Crystal & Symmetry & Case & Theory & Remark & Substitutional energy [eV] \\
\hline
barium phosphide (Ba$_{2}$P) & Cmce & Cs$_{Ba}$, 1 in 16 & GGA-PBEsol & - & 1.0 \\
intermetallic BaGaAl & P4/nmm & In$_{Ga}$, 1 in 8 & HSE06 hybrid DFT & doubtful: it includes the strain energy of another functional's geometry & 0.2 \\
HgZn$_{3}$S$_{3}$Te & P3m1 & P$_{S}$ (next to 3 Hg and 1 Zn), 1 in 12 & HSE06 hybrid DFT & - & 1.4 \\
intermetallic Ta$_{4}$Ir$_{5}$ & I4/mmm & Pd$_{Ir}$ (next to 6 Ir and 6 Ta), 1 in 15 & optPBE-vdW & doubtful: it includes the strain energy of another functional's geometry & 0.8 \\
AcFBrI & - & O$_{F}$ in a sheet, 1 in 9 & r2SCAN meta-GGA & - & 3.3 \\
calcium ruthenium nickel silicide (CaRuNiSi$_{2}$) & I$\bar{4}$m2 & Zr$_{Ca}$, 1 in 5 & GGA-PBEsol & - & -0.3 \\
potassium lithium antimonide (K$_{5}$LiSb$_{2}$) & R$\bar{3}$m & Cd$_{Li}$, 1 in 4 & MS-PBEl & doubtful: it includes the strain energy of another functional's geometry & 0.8 \\
gallium telluride (Ga$_{2}$Te$_{5}$) & I4/m & Ir$_{Te}$ (3-fold site), 1 in 20 & optB88-vdW & doubtful: it includes the strain energy of another functional's geometry & 2.3 \\
lanthanum platinum hafnium germanide (La$_{2}$Pt$_{3}$HfGe$_{4}$) & C222 & As$_{Ge}$ (site 1 of 3), 1 in 12 & HSE06 hybrid DFT & doubtful: it includes the strain energy of another functional's geometry & 0.1 \\
intermetallic MgTiNi$_{4}$ & F$\bar{4}$3m & Cu$_{Ni}$, 1 in 16 & BEEF-vdW & - & 0.5 \\
chromium platinum phosphide (CrPt$_{5}$P) & P4/mmm & Co$_{Cr}$, 1 in 4 & OFR2 & doubtful: it includes the strain energy of another functional's geometry & 0.8 \\
vanadium boride (V$_{5}$B$_{6}$) & Cmmm & Fe$_{V}$ (site 2 of 3), 1 in 20 & r2SCAN meta-GGA & - & 1.8 \\
tungsten molybdenum aluminum nitride (WMoAl$_{2}$N$_{4}$) & P3m1 & B$_{N}$ (next to 4 Al), 1 in 16 & PET-OMat-S+D3(BJ) (machine-learned potential) & - & 7.0 \\
intermetallic Hf$_{3}$WAl$_{8}$ & R3m & Sn$_{Al}$ (site 2 of 4), 1 in 32 & r2SCAN meta-GGA & - & 1.7 \\
Zn2GeSiAs4 & I-42m & Ga substituting for Si, 1 in 4 & GGA-PBEsol & - & -0.2 \\
La2Pt2In & P4/mbm & Pb substituting for In, 1 in 6 & AM05 & doubtful: it includes the strain energy of another functional's geometry & 0.0 \\
Hf$_{2}$SnSSe$_{5}$ & Cm & Bi$_{Se}$ (site 3 of 3), 1 in 30 & MS1 & doubtful: it includes the strain energy of another functional's geometry & 1.5 \\
wurtzite CdSe & - & vanadium-on-cadmium substitution, 1 in 18 & GGA-PBEsol & doubtful & 1.2 \\
B2 RuSi & - & Na$_{Si}$, 1 in 16 & optB88-vdW & doubtful: it includes the strain energy of another functional's geometry & 1.3 \\
tin oxide (Sn$_{3}$O$_{4}$) & P2$_{1}$/c & Hf$_{Sn}$ (6-fold site), 1 in 12 & r2SCAN meta-GGA & doubtful: it includes the strain energy of another functional's geometry & -5.5 \\
monoclinic Li2GeZrSe4 & P2/m & Sb atom occupying a Se lattice site (Sb(Se)) (next to 1 Ge, 3 Li and 2 Zr), 1-in-16 replacement & vdW-DF3-opt2 & doubtful: it includes the strain energy of another functional's geometry & 2.3 \\
intermetallic Zr$_{4}$WZn$_{3}$ & P4/mmm & Ag$_{Zn}$ (next to 1 W, 5 Zn and 8 Zr), 1 in 12 & GGA-PBEsol & - & 0.6 \\
scheelite-type BaWO$_{4}$ & I4$_{1}$/a & Ni$_{W}$, 1 in 8 & r2SCAN meta-GGA & - & 11.0 \\
zirconium tin selenide (ZrSnSe$_{4}$) & Cmc2$_{1}$ & Br$_{Se}$ (site 4 of 4), 1 in 24 & PET-MAD-S 1.6+D3(BJ) (machine-learned potential) & - & -0.6 \\